First-principles data

* V2CrMn (Fm-3m): r²SCAN D(E) averaged from about 0.2 eV below to about 0.2 eV above EF 0.626 states/eV per atom, avg. Fermi velocity vF 4.483 10⁵ m/s, polycrystalline shear modulus in the Voigt-Reuss-Hill approximation 105.4 GPa, Hill-averaged Young's modulus 277.0 GPa, single-crystal elastic constant C11 477.2 GPa, single-crystal elastic constant C12 133.8 GPa
* C2H8N6NiS2 (P21/c), at 4 GPa: rVV10 (remark: doubtful) electron effective mass m* 2.56 mₑ
* B1 scandium mononitride, biaxial ε∥ = +1.5%, (110) plane: HSE06 density ρ 4.229 g/cm3, nearest-neighbor distance averaged over all atoms 2.255 Å, shortest N–neighbor distance in the first coordination shell 2.255 Å, d_max from N to its first coordination shell 2.278 Å, out-of-plane strain ε⊥ for the (110) orientation -0.606 % [expt.: unstrained ScN (cubic, Fm-3m): density 4.21 g/cm³ (theoretical (fully dense) density)]
* Na6CrS4 (P63mc), spins ferromagnetic: SCAN+rVV10 (remark: doubtful: it includes the strain energy of another functional's geometry) E_form -1.19 eV atom⁻¹
* Ba2Zn7Ga (#115): r²SCAN cell volume per atom 22.0 Å³ per atom
* Ba2IrZnO6 (#225): WC E_form -1.83 eV atom⁻¹
* Ga5NP4 (Imm2): PET-OMat-S (machine-learned potential) lowest zone-centre optic mode frequency (negative when imaginary) 80.67 1/cm
* Ru2Ni6Si3Ge (Pm), -0.5% biaxial strain in the (100) plane: PET-MAD-S 1.6 (machine-learned potential) strain energy 0.340 meV per atom, mean in-plane normal stress in the tension-positive convention -0.926 GPa
* orthorhombic diiron nitride: GGA-PBEsol net magnetic moment μ 0.91 μB/atom [expt.: saturation moment per atom 0.033 μB (ζ, 0 K)]
* ordered Hg0.5Zn0.5Se0.125S0.125Te0.75 (#1), biaxial ε∥ = +3.6%, (001) plane: r²SCAN (remark: doubtful: the gap is so narrow that the bands may be crossed or inverted) theoretical band gap Eg 0.04 eV
* magnesium scandium selenide (MgSc2Se4) (#82): HSE06 E_form -1.57 eV atom⁻¹
* TaNb2MoW12 (#69), under 8 GPa: r²SCAN D(E) averaged from about 0.4 eV below to about 0.4 eV above EF 0.395 states/eV per atom
* CsLiZrF6 (#149), under biaxial strain of +3% in the (0001) plane, other dimensions fixed: SG4 hole effective mass mh* harmonically averaged over directions 3.557 mₑ
* Ba2SnTe3 (#15), under biaxial strain of +1.5% in the (001) plane, other dimensions fixed: GGA-PBEsol hole effective mass mh* harmonically averaged over directions 1.067 mₑ, strain energy 3.803 meV per atom, mean in-plane normal stress in the tension-positive convention 1.060 GPa
* VPt3 (#221), under biaxial strain of +3% in the (001) plane, other dimensions fixed: LDA (VWN) D(E) averaged from about 0.2 eV below to about 0.2 eV above EF 1.183 states/eV per atom, spin polarisation of the electronic states near the Fermi level 75.09 %, highest spin moment of any atom 1.364 μB [expt.: unstrained VPt3 (phase not stated): ordered moment 1 μB (for V, 1.7 K, atomically ordered)]
* BaLaCuS2Se (Cmcm): r²SCAN E_form -1.95 eV atom⁻¹
* ordered AgIn0.25Ga0.25Al0.5S2 (#38): HSE06 absorption edge at α = 10 μm⁻¹ 4.012 eV, reflectance at 589 nm 17.36 %, n at 589 nm 2.428, imaginary part of the refractive index at 589 nm 0.013, n at 193 nm 2.535, imaginary part of the refractive index at 193 nm 1.265
* Mo2ZnC (#166): HSEsol+SOC D(E) averaged from about 0.2 eV below to about 0.2 eV above EF 0.503 states/eV per atom, avg. Fermi velocity vF 5.167 10⁵ m/s
* ordered Mg0.25Cd0.25Hg0.5Se (#156), P3m1 chemical order, 10% hetero-pairs: HSE06 E_form -0.69 eV atom⁻¹
* Ag7Cu (#166), biaxial ε∥ = -1%, (0001) plane: r²SCAN (remark: doubtful) strain energy 2.071 meV per atom
* Mn3NiAl4 (#12): r²SCAN net magnetic moment μ 1.16 μB/atom
* CoCu3 (#139): GGA-PBEsol (remark: without LO-TO splitting) highest-frequency Γ mode without LO–TO splitting 276 1/cm
* BaVO2H (P4/mmm): PBEsol+DMFT largest long-lived d-shell local moment in the paramagnetic state 1.850 μB, largest unscreened (instantaneous) d-shell local moment 2.198 μB, mass enhancement m*/m 6.109
* BaRa2Al3Si3H3 (#146): rMS-RPBEl cell volume per atom 22.3 Å³ per atom
* TaV2C2 (Immm): rVV10 cell volume per atom 11.6 Å³ per atom
* RbNiO6I (#149), cell parameters taken from KNiO6I: PET-OMAD-S (machine-learned potential) bulk modulus 74 GPa
* CdIn2HfO6 (#187): LDA D(E) averaged from about 0.2 eV below to about 0.2 eV above EF 0.113 states/eV per atom
* potassium manganese trichloride (KMnCl3) (#221): MACE-MPA-0 (machine-learned potential) cell volume per atom 25.7 Å³ per atom
* Ti3Te4 (R-3), -2% biaxial strain in the (0001) plane: HSE06 strain energy 2.567 meV per atom, mean in-plane normal stress in the tension-positive convention -0.826 GPa
* Mg3AsCl3 (Pm): r²SCAN electron effective mass m* 0.34 mₑ
* CrRh2Te4 (#12): HSE06 highest spin moment of any atom 3.611 μB
* ordered In0.5Al0.5Sb (#160), biaxial ε∥ = +2%, (0001) plane: GGA-PBEsol cell volume per atom 32.8 Å³ per atom